Calculated properties

* otherwise Cl-saturated Si(001)(2×1), reaction GeH4(g) → GeH3* + H* (dissociative adsorption) at the two atoms of one dimer (bare Si and bare Si), 2.36 nm² supercell: transition-state theory on HSE06-D3(BJ)//r²SCAN+rVV10 with a ωB97M-V cluster correction (remark: r2SCAN+rVV10 missed its lab check on barriers) log rate (base 10, s⁻¹ per free site) with the gas at 1 Torr as the initial state, at 400 °C 4.3, log rate (base 10, s⁻¹ per free site) with the gas at 1 Torr as the initial state, at 600 °C 4.0, log rate (base 10, s⁻¹ per free site) with the gas at 1 Torr as the initial state, at 800 °C 3.8, log rate (base 10, s⁻¹ per free site) with the gas at 1 Torr as the initial state, at 1000 °C 3.8, log10(k/s⁻¹) from the adsorbed state at 400 °C 9.6, log10(k/s⁻¹) from the adsorbed state at 600 °C 10.2
* otherwise H-terminated Si(110), reaction SiH2Cl2(g) → SiH2Cl* + Cl* (dissociative adsorption) at two bonded surface atoms (bare Ge and bare Ge), 1.25 nm² supercell: transition-state theory on rev-vdW-DF2//r²SCAN+rVV10 (remark: r2SCAN+rVV10 missed its lab check on barriers) log rate (base 10, s⁻¹ per free site) with the gas at 1 Torr as the initial state, at 400 °C -0.4, log rate (base 10, s⁻¹ per free site) with the gas at 1 Torr as the initial state, at 600 °C 0.0, log rate (base 10, s⁻¹ per free site) with the gas at 1 Torr as the initial state, at 800 °C 0.3, log rate (base 10, s⁻¹ per free site) with the gas at 1 Torr as the initial state, at 1000 °C 0.5, log10(k/s⁻¹) from the adsorbed state at 400 °C 8.3, log10(k/s⁻¹) from the adsorbed state at 600 °C 9.0